Computed values

1. Rb₂PbBr₄ (Pbca): r2SCAN+rVV10 energy of formation -1.57 eV per atom
2. CuHgTeI (Pna21): r2SCAN+rVV10 density 7.03 g/cm³, energy above competing phases 35 meV/atom, cohesive energy 2.39 eV/atom
3. Fe2P-type Mn2P (P-62m): r2SCAN (remark: the magnetic order is undecided) largest atomic moment 3.47 μB, magnetisation 1.29 T, size of the spin polarisation at Fermi level 33 %, lead of parallel spins over the best other order -26 meV per magnetic atom [measured: ordered moment 1.68 μB (hexagonal, for Mn, 4.2 K, Mn II site)]
4. CaW₆O₁₂ (R-3): r2SCAN theoretical band gap 1.63 eV
5. ScZrAl₁₉B₄₂ (Pm): r2SCAN net moment 0.00 μB per atom
6. orthorhombic perovskite CdHfO₃: HSE06 theoretical least direct gap 4.06 eV
7. Na₃V₅O₁₄ (P1): r2SCAN volume 15.0 Å³ per atom
8. TaRh₂Pt (P4/mmm), nonmagnetic calculation: r2SCAN density 16.35 g/cm³, cohesive energy 6.85 eV/atom, states at Fermi level 0.677 per eV per atom